Calculated properties

RuSe2 (Pa-3), neutral Ru vacancy, 24-site supercell, μ_Se at the Se-rich limit by PET-OMat-S (machine-learned potential) => defect formation enthalpy ΔH_f 0.5 eV